monoclinic Ti$_{2}$Ru$_{5}$Al$_{3}$ (110) surface (space group P2/m), 11.1 Å film by HISS => density of states within about 0.2 eV of the Fermi level 0.275 states/eV per atom
tetragonal CaMgSi$_{2}$P$_{4}$ (100) surface (space group I$\bar{4}$), 9.5 Å film by optB88-vdW => ionization potential 5.57 eV
monoclinic Sc$_{6}$SeS$_{5}$ (space group C2/m) by SG4 => calculated band gap 0.00 eV
orthorhombic GaAl$_{2}$As$_{3}$ (100) surface (space group Pmn2$_{1}$), 12.1 Å film by optB88-vdW => electron affinity 4.25 eV
TiCu4 (space group Pnma), (001) surface, 12.8 Å film by HSE06 => density of states within about 0.2 eV of the Fermi level 0.431 states/eV per atom
delta-Cr, Sb$_{Cr}$ defect (14-fold site), 1 in 32 by r²SCAN+SOC (remark: doubtful: it includes the strain energy of another functional's geometry) => substitution energy 1.46 eV
monoclinic Ta$_{8}$VN$_{9}$ (space group Cc), middle pair by r2SCAN => shortest distance between the two V atoms 4.086 Å
triclinic HSbS$_{2}$ (space group P$\bar{1}$), Sb$_{S}^{0}$ defect (next to 1 H), 32-atom cell by LDA (remark: doubtful) => net spin moment of the cell 0.266 μB, largest spin moment on one atom 0.046 μB
tetragonal MgInAlTe$_{4}$ (space group I$\bar{4}$), Ti$_{In}$ defect, 1 in 5 by PBEsol => substitution energy 0.26 eV
monoclinic AgNCO (space group P2$_{1}$/m), S$_{O}$ defect, 1 in 8 by LDA (remark: doubtful: it includes the strain energy of another functional's geometry) => substitution energy 0.97 eV
rhombohedral RhCu$_{5}$ (space group R32) by r2SCAN => density of states within about 0.2 eV of the Fermi level 0.429 states/eV per atom
B4P3Sb (space group I-42m) by r2SCAN => hole mass (harmonic mean over directions) 0.264 m_e